Calculated properties

Ag6TeO6 in R-3 was studied in r²SCAN, where its average electron effective mass equals 0.56 m_0.